Calculated properties

When the Ga-N pair (Ga_{Hf}–N_{O}) in HfZrO4 (HZO) [Pc] (polar orthorhombic phase, Hf and Zr in alternate (001) planes, charge +3, at a 3-fold site of O, C1 symmetry, local vibrational mode: the 2nd highest of 2 found about its light atoms, an asymmetric O-N-O stretch) is calculated with r2SCAN (remark: its lab check passed, but had no case like this; further local modes may be missing), the isotopic shift in harmonic frequency on replacing the defect's ¹⁴N with ¹⁵N is -20.2 1/cm and the harmonic isotopic shift on replacing ¹⁶O with ¹⁸O at a site 1.36 Å from the defect's N is -14.4 1/cm.

We ran r2SCAN on the B-Ca pair (B_{Al}–Ca_{Al}) in w-aluminum nitride (charge 0, Cs symmetry, local vibrational mode: the highest of 2, mainly a stretch of N-B) and found that its ¹¹B→¹⁰B isotope shift of the harmonic frequency for the defect's B atom is 33.7 1/cm and its harmonic ¹⁴N → ¹⁵N isotope shift for an N atom 1.44 Å from the defect B atom is -13.7 1/cm.

When Al on Y's site next to N on O's site in cubic Y2O3 [Ia-3] (charge +3, C1 symmetry, local vibrational mode: the 5th highest of 6) is calculated with r2SCAN (remark: its lab check passed, but had no case like this), the isotopic shift in harmonic frequency on replacing the defect's ¹⁴N with ¹⁵N is -8.4 1/cm.

When Sc on Ga's site next to interstitial N in wurtzite GaN [P63mc] (charge -1, C1 symmetry, local vibrational mode: the 2nd highest of 5) is calculated with r2SCAN (remark: the structure may be metastable in r2SCAN), the isotopic shift in harmonic frequency on replacing the defect's ¹⁴N with ¹⁵N is -10.0 1/cm and the ¹⁴N → ¹⁵N isotope shift of the harmonic frequency for an N atom 1.45 Å from the defect N atom is -11.6 1/cm.

We ran r2SCAN on the Be-Mg pair (Be_{In}–Mg_{In}) in zinc blende indium phosphide (charge 0, Cs symmetry, local vibrational mode: the 3rd highest of 11 found about its light atoms) (remark: the defect has a further local mode, which wasn't calculated; further local modes may be missing) and found that its Δω_harm (²⁴Mg → ²⁶Mg at the defect Mg) is -7.7 1/cm.

We ran r2SCAN on the Al-F pair (Al_{La}–F_{O}) in hexagonal lanthanum oxide [P-3m1] (charge +1, at a 6-fold site of O, Cs symmetry, local vibrational mode: the highest of 4, mainly a stretch of O-Al) (remark: its lab check passed, but had no case like this) and found that its harmonic isotopic shift on replacing ¹⁶O with ¹⁸O at a site 1.80 Å from the defect's Al is -6.6 1/cm.

We ran r2SCAN on the H-H pair (H_{i}–H_{i}) in alpha-quartz germanium dioxide (charge 0, C2 symmetry, local vibrational mode: the highest of 5, mainly a stretch of H-H) and found that its isotope shift of the harmonic frequency on replacing both H atoms of the defect with D is -1298.4 1/cm and its ratio of harmonic wavenumbers before and after replacing both H atoms in the defect with deuterium is 1.414.

When the C-Sc pair (C_{Si}–Sc_{Si}) in 4H-silicon carbide (4H polytype, charge -1, C1 symmetry, local vibrational mode: the 3rd highest of 5, in a phonon gap) is calculated with r2SCAN (remark: its lab check passed, but had no case like this), the harmonic isotope shift ν(¹³C) − ν(¹²C) for substitution of the defect C atom is -3.6 1/cm.

When the B-vacancy pair (B_{Ga}–V_{As}) in cubic gallium arsenide (charge +1, Cs symmetry, local vibrational mode: the 3rd highest of 3) is calculated with r2SCAN, the ¹¹B→¹⁰B isotope shift of the harmonic frequency for the defect's B atom is 16.5 1/cm.

When the C-C pair (C_{O}–C_{O}) in HfO2 (hafnium oxide) [Pca21] (charge +4, at a 4-fold site of O, C1 symmetry, local vibrational mode: the 3rd highest of 4) is calculated with r2SCAN (remark: its lab check passed, but had no case like this), the ¹²C→¹³C isotope shift of the harmonic frequency with both defect C atoms substituted is -15.7 1/cm.

When the N-vacancy pair (N_{O}–V_{O}) in cuprite cuprous oxide (charge 0, Cs but nearly C2v symmetry, local vibrational mode: the 3rd highest of 3) is calculated with r2SCAN (remark: its lab check passed, but had no case like this; a nearby empty level may soften the modes too much; may lie within the host's longitudinal optical band), the isotopic shift in harmonic frequency on replacing the defect's ¹⁴N with ¹⁵N is -16.2 1/cm.

When the N-Si pair (N_{O}–Si_{Zn}) in wurtzite zinc oxide (charge +1, Cs symmetry, local vibrational mode: the 3rd highest of 10, mainly a stretch of O-Si) is calculated with r2SCAN (remark: its lab check passed, but had no case like this), the change in harmonic wavenumber when the defect's silicon-28 atom is replaced by silicon-30 is -10.8 1/cm and the harmonic isotopic shift on replacing ¹⁶O with ¹⁸O at a site 1.69 Å from the defect's Si is -6.1 1/cm.